[r2SCAN+SOC] La3NPSb (space group P2_1/m, #11), (001) facet, thickness t = 9.2 Å: electron affinity = 2.55 eV
[DFT (LDA)] ZrTiN2 (space group I4_1/amd, #141), (001) facet, thickness t = 10.9 Å: calculated band gap = 0.00 eV
[PBEsol+D3(BJ)] Cd4Hg2S3Te3 (space group P1, #1), neutral Te_Cd center (site 2 of 4), calculated in a cell of 24 atoms: net spin moment of the cell = 0.000 μB, largest spin moment on one atom = 0.000 μB
[DFT (PBEsol)] CaPd6Cu6 (space group C2/m, #12), neutral V_Cu center (site 2 of 2), calculated in a cell of 26 atoms: density of states within about 0.4 eV of the Fermi level = 0.505 states/eV per atom
[DFT (r2SCAN)] CrPd2Au (space group P4/mmm): lattice constant a = 4.002 Å, lattice constant c = 3.855 Å, density = 12.42 g/cm³, mean distance to the nearest neighbour = 2.778 Å, mean distance from Au to its 12 nearest neighbours = 2.795 Å
[HISS] CoCr2Se4 (space group C2/m, #12), (001) facet, thickness t = 10.9 Å (remark: doubtful: this k-mesh is coarse for a metal): work function = 5.38 eV
[optB86b-vdW] Sn4Ge3Si9 (space group Pm, #6), neutral V_Ge center (next to 2 Ge, 1 Si and 1 Sn), relative to the pure elements, supercell of 32 atoms (remark: doubtful: it includes the strain energy of another functional's geometry): defect formation energy = 1.17 eV
[SevenNet-l3i5 (machine-learned potential)] BaPtTe (space group P6_3/mmc, #194), neutral V_Pt center, relative to the pure elements, supercell of 24 atoms: defect formation energy = 0.00 eV
[hybrid DFT (HSE06)] Cu3SbTe4 (space group Pmn21): density of states within about 0.4 eV of the Fermi level = 0.215 states/eV per atom
[DFT (LDA)] UPb2 (space group Cmmm): net moment = 0.86 μB per atom
[BLYP] Ta4Mo3 (space group R3m), Nb substituting for Mo (next to 1 Mo and 7 Ta), 1 in 12 (remark: doubtful: it includes the strain energy of another functional's geometry): substitution energy = 0.36 eV
[DFT (r2SCAN)] K5SrNa2Ag4As4 (space group P1, #1), small pair separation (remark: doubtful): largest spin moment on one atom = 0.025 μB
[LDA+SOC] CeRh2Ge2 (space group I4/mmm, #139), (100) facet, thickness t = 4.1 Å: calculated band gap = 0.00 eV
[DFT (r2SCAN)] Mg4CdZn3O8 (space group P3m1, #156), neutral Zn_Mg center (site 4 of 4), relative to the pure elements, supercell of 48 atoms: defect formation energy = 2.43 eV
[vdW-DF] LaPd2Au (space group Pmma, #51) (remark: doubtful: it includes the strain energy of another functional's geometry): energy of formation = -0.75 eV per atom
[r2SCAN+SOC] SrZnGa2 (space group Cmcm, #63), (001) facet, thickness t = 13.4 Å: work function = 2.21 eV
[PET-MAD-S 1.6 (machine-learned potential)] RuO2 (space group P4_2/mnm, #136), As_Ru center, substituted fraction x = 1/8: substitution energy = 0.21 eV
[optB88-vdW] stannite Cu2HgSnSe4 (space group I-42m, #121), Pd_Sn center, substituted fraction x = 1/5 (remark: doubtful: it includes the strain energy of another functional's geometry): substitution energy = 1.60 eV
[WC] Cd4HgS5 (space group Imm2, #44): mean electron mass = 0.09 electron masses
[SCAN+rVV10] SrSbAsO6 (space group P312, #149): mean electron mass = 0.42 electron masses
[DFT (PBEsol)] LaBi2Sb2 (space group Cmcm), (010) surface, 13.7 Å film: mean distance to the nearest neighbour = 3.264 Å, distance between the film's outermost nuclei = 10.50 Å, shortest distance between two atoms = 3.260 Å
[hybrid DFT (HSE06)] YNiGe (space group Pnma, #62), La_Y center, substituted fraction x = 1/8: substitution energy = 0.64 eV
[r2SCAN+D3(BJ)] HfTi2SiO8 (space group Imm2, #44), neutral V_Ti center (site 2 of 2), relative to the pure elements, supercell of 48 atoms (remark: doubtful: the cell's symmetry or starting geometry may have kept it from a lower structure): defect formation energy = 15.11 eV
[HISS] Ba2Sr3Ca (space group Amm2, #38): bulk modulus = 10 GPa
[DFT (PBEsol)] Ir4Rh (space group R-3m, #166): volume = 13.9 Å³ per atom
[DFT (r2SCAN)] AuSnAs (space group P3m1), (11-20) surface, 3.9 Å film: density of states within about 0.2 eV of the Fermi level = 0.625 states/eV per atom
[hybrid DFT (HSE06)] Ge11SiC4 (space group Pm, #6), neutral V_Ge center (site 5 of 11), relative to the pure elements, supercell of 48 atoms (remark: doubtful: it includes the strain energy of another functional's geometry): defect formation energy = 0.54 eV
[DFT (PBEsol)] TiTa2W2Mo4 (space group C2/m, #12), (001) facet, thickness t = 13.4 Å: work function = 4.69 eV
[hybrid DFT (HSE06)] CaCdV2O7 (space group C2, #5): mean electron mass = 1.86 electron masses
[hybrid DFT (HSE06)] BaMgAsF (space group P4/nmm, #129), (100) facet, thickness t = 8.7 Å: mean distance to the nearest neighbour = 2.569 Å, distance between the film's outermost nuclei = 6.512 Å, shortest distance between two atoms = 2.497 Å
[DFT (r2SCAN)] Zr2Ir (space group I4/mcm, #140), (101) facet, thickness t = 6.4 Å: work function = 3.83 eV
[DSH] LiScI4 (space group C2/m, #12): calculated widest gap near the Fermi level = 3.589 eV, calculated gap between filled and empty levels = 3.589 eV